First-principles data

- am-InGaZnO4, O atom (bonded to 2 In, 1 Ga and 1 Zn; 3.59 Å from the defect) at interstitial H (charge -1; as a hydroxyl; nearest metals Ga at 2.5 Å, Ga at 2.7 Å, In at 2.8 Å, Ga at 3.2 Å and Zn at 3.2 Å): LAK on r2SCAN geometries (remark: such values missed their lab check; a learned potential made the glass; it may ionize in a larger cell; metals trap two of the electrons, and in HSE06 such forms are almost never as stable as charge +1; includes a lasting rearrangement of the glass) quadrupole coupling C_Q of ¹⁷O 2.45 MHz